Computed values

Formula; Symmetry; Case; Functional; Remark; Result
Ni2Si; Pnma; Sb on Ni's site, the lowest of the inequivalent sites, rich limits set by the pure elements or spontaneous vacancies, ignoring other compounds; PBEsol on r²SCAN geometries; not checked against measurements; "solution energy (Ni-rich, Sb from bulk Sb) 4.15 eV; solution energy (Si-rich, Sb from bulk Sb) 3.22 eV"
AlRh; Pm-3m; Co substituting for Rh (Co_Rh), chemical-potential range limited by precipitation of the pure elements or by vacancies forming spontaneously, without other compounds as competing phases; RPBE on r²SCAN geometries; not checked against measurements; "solution energy (Rh-rich, Co from bulk Co) 0.93 eV; solution energy (Al-rich, Co from bulk Co) -0.66 eV"
CoAl; Pm-3m; interstitial P, most stable site, P next to 4 Co and 4 Al, P taken from P2 gas; DFT (r2SCAN); "not checked against measurements; run without spin, though r2SCAN would give the crystal moments; the small cell strains the interstitial, raising its energy"; "solution energy (without zero-point energy) 5.37 eV; solution energy (with zero-point energy) 5.43 eV"
Mn interstitial in a-InGaZnO4; -; +3 charge state, Fermi level at the middle of the gap, averaged over supercells using the most stable site in each; r²SCAN+rVV10 on r²SCAN geometries; "not checked against measurements; a learned potential made the glass"; "solution energy (against bulk Mn) -4.16 eV; solution energy (against a free Mn atom) -7.62 eV"
Ta4N5; I4/m; Au substituting for Ta (Au_Ta); optB86b-vdW on r²SCAN geometries; not checked against measurements; solution energy (against bulk Au and bulk Ta) 6.49 eV
TaSi2; P6222; N at a vacancy trap on the Ta sublattice, relative to the defect-free crystal, N adjacent to 4 Si, NH3 as N source and H2 as by-product, pure Ta as reservoir for the removed Ta; DFT (r2SCAN); not checked against measurements; "solution energy (without zero-point energy) 5.15 eV; solution energy (with zero-point energy) 4.73 eV"
NiSi2; Fm-3m; Pt substituting for Si (Pt_Si); PBEsol on r²SCAN geometries; "not checked against measurements; may not be converged with the cell's size"; solution energy (against bulk Pt and bulk Si) -0.98 eV
TiRu; Pm-3m; Ca substituting for Ti (Ca_Ti), chemical-potential range limited by precipitation of the pure elements or by vacancies forming spontaneously, without other compounds as competing phases; optB86b-vdW on r²SCAN geometries; "not checked against measurements; may not be converged with the cell's size"; "solution energy (Ru-rich, Ca from bulk Ca) 1.04 eV; solution energy (Ti-rich, Ca from bulk Ca) 2.57 eV"